| formula | symmetry | functional | remark | result |
|---|---|---|---|---|
| ε-GaSe(0001) on a cubic cesium tellurium chloride (111) substrate | - | r²SCAN+rVV10 | - | interfacial work of separation 0.237 J/m2; shortest film–substrate distance 3.81 Å; interface dipole 0.149 eV |
| Au3Y in contact with hafnium oxide | - | r²SCAN with HSE06 band edges | a learned potential made the glass; doubtful | p-type Schottky barrier height 4.09 eV |
| ZrTa3C4 | Pm-3m | r2SCAN meta-GGA | - | atomic volume 11.5 A^3/atom |
| hexagonal Hf5Al3N(0001)/orthorhombic RuGa2(001) interface | - | r²SCAN+rVV10 with HSE06 band edges | this method failed a lab check: a barrier's change between two metals on one substrate | n-type Schottky barrier height 0.820 eV; p-type Schottky barrier height -0.231 eV |
| Pbcm CaNb2O4(100) on P4/nmm AgLaOS(001) | - | r²SCAN+rVV10 | - | shortest film–substrate distance 2.76 Å |
| cubic LaZn(110) on a half-Heusler HoAuSn(110) substrate | - | r²SCAN+rVV10 | this method failed a lab check: work of separation | interfacial work of separation 2.18 J/m2 |
| R-3c ZnCO3(10-14) on I4/mcm BaTe2(100) | - | r²SCAN+rVV10 with HSE06 band edges | - | valence-band edge of the film above that of the substrate -3.83 eV; conduction-band edge of the film above that of the substrate 0.932 eV |
| ScO0.91N0.39/4H-SiC | - | r²SCAN with hybrid band edges | a learned potential made the glass | ΔE_v (barrier for holes from the semiconductor into the insulator) 1.08 eV |
| Zr4MoZn3 | Im-3m | r2SCAN meta-GGA | - | magnetic moment per atom 0.00 Bohr magnetons per atom |
| LaAlO3/SrSn0.25Ti0.75O3 on NaTa0.75Nb0.25O3(001) | - | a dielectric-dependent hybrid+SOC | this method failed a lab check: barrier for electrons | conduction-band edge of the second layer above that of the first layer -1.67 eV |
| Ba2La2O5/4H-SiC | - | r2SCAN meta-GGA | a learned potential made the glass | mass density of the insulator 5.27 g/cc; relative permittivity of the insulating film at optical frequencies 3.67 |
| cubic cobalt aluminate (100) on a cubic silicon(110) substrate, fit 3 | - | r²SCAN+rVV10 | - | interfacial work of separation 2.68 J/m2; shortest film–substrate distance 1.68 Å; interface dipole 0.908 eV |